Calculations on a substrate-free ZrO2 film with a thickness of 8 cation layers, cut parallel to the (101) plane of the polar Pca21 crystal (c-axis polarization, 37 Å² cell, 1 H2O added to each surface, 1 H⁺ relocated from the positively poled to the negatively poled surface) with r2SCAN on r2SCAN+rVV10 geometries (remark: not checked against measurements; the bare film is only metastable) yield an energy change from the bare film (per cell, taking up H2O, negative if favorable) of -4.870 eV.
Calculations on a free-standing (101) film of 6 cation layers cut from polar orthorhombic (Pca21) HfO2 (polar axis c, with 3 H2O taken up on each face and 1 × (H⁺ taken off on the positive face and H⁺ added on the negative face) per 36 Å² cell) with r2SCAN+rVV10 (remark: not checked against measurements; the bare film is only metastable) yield an energy change from the bare film (per cell, taking up H2O, negative if favorable) of -11.073 eV.
With r2SCAN+rVV10, we obtain for a substrate-free Hf0.5Zr0.5O2 film with a thickness of 8 cation layers, cut parallel to the (101) plane of the polar Pca21 crystal (polarization along the c axis, alternating Hf/Zr layers, coverage of 3 NH3 per 37 Å² on each surface) (remark: not checked against measurements; includes the effect of the field from its faces' net charge; the bare film is only metastable; it may have no barrier to the lower form; only metastable) an energy change from the bare film (per NH3 taken up, negative if favorable) of -1.190 eV.
Calculations on a freestanding GaN thin film with (110) surfaces and 10 cation layers derived from the Fm-3m rocksalt structure ((2×2) cell, 3 H2O(ads)/50 Å² on each side) with r2SCAN+rVV10 (remark: this method missed its lab check; the film's outer layers changed phase; the bare film is only metastable) yield an energy change from the bare film (per H2O taken up, negative if favorable) of -3.768 eV.